r²SCAN+U gives the yttrium scandium vanadium oxide YScV₂O₈ (space group No. 119) a compression modulus of 149 GPa.

r²SCAN+rVV10 predicts that the rubidium magnesium phosphide RbMg₄P₃ (space group No. 123) has a compression modulus of 34 GPa.

DFT-r2SCAN gives Ce4Ge5Si2 (space group P2/m) a compression modulus of 75 GPa.

r²SCAN+rVV10 gives silver orthovanadate (space group No. 15) a compression modulus of 79 GPa.

DFT-r2SCAN predicts that the silver magnesium manganese oxide Ag₂MgMnO₄ (space group No. 10) has a compression modulus of 145 GPa.

DFT-r2SCAN gives the lutetium manganese aluminum germanide LuMn₆AlGe₅ (space group No. 183) a compression modulus of 130 GPa.

DFT-r2SCAN gives Hf₄CoGa intermetallic (space group No. 124) a compression modulus of 124 GPa.

r²SCAN+rVV10 gives K2MnSe2 (space group Ibam) a compression modulus of 26 GPa.

r²SCAN+rVV10 predicts that copper germanium telluride (space group No. 44) has a compression modulus of 59 GPa.

DFT-r2SCAN predicts that SrPd₂Zn₂ intermetallic (space group No. 139) has a compression modulus of 80 GPa.

DFT-r2SCAN gives Sc₂Pt₃Ga₅ intermetallic (space group No. 36) a compression modulus of 134 GPa.

r²SCAN+rVV10 predicts that the scandium indium telluride ScInTe₃ (space group No. 161) has a compression modulus of 52 GPa.

r²SCAN+rVV10 gives Ag₂GeTeS₂ (space group No. 36) a compression modulus of 55 GPa.

DFT-r2SCAN predicts that the holmium manganese germanide HoMnGe (space group No. 62) has a compression modulus of 85 GPa.

DFT-PBEsol predicts that Cu2HfGa (space group P63/mmc) has a compression modulus of 150 GPa.

DFT-r2SCAN gives CuGaAl4Se8 (space group P-4) a compression modulus of 46 GPa.

DFT-r2SCAN predicts that Gd₂OsAg intermetallic (space group No. 123) has a compression modulus of 84 GPa.

r²SCAN+U predicts that manganese(IV) oxide (space group No. 87) has a compression modulus of 139 GPa. In the lab, MnO2 (pyrolusite, P42/mnm) shows a bulk modulus of 260 GPa (isothermal).

DFT-r2SCAN gives defect chalcopyrite HgIn₂Te₄ a compression modulus of 25 GPa. Experimentally, HgIn2Te4 (defect stannite, I-42m) has a bulk modulus of 29.9 GPa (single crystal, 77 K or room temperature, ultrasonic pulse superposition).

r²SCAN+U gives the strontium vanadium oxide Sr₂V₃O₈ (space group No. 12) a compression modulus of 118 GPa.

DFT-r2SCAN gives spinel NiRh₂S₄ a compression modulus of 103 GPa.

DFT-r2SCAN predicts that the potassium gadolinium iodide K₃GdI₆ (space group No. 14) has a compression modulus of 11 GPa.

DFT-PBEsol predicts that La₂Ru₂Si₂C (space group No. 12) has a compression modulus of 102 GPa.

DFT-r2SCAN predicts that the magnesium hafnium fluoride MgHfF₆ (space group No. 148) has a compression modulus of 12 GPa.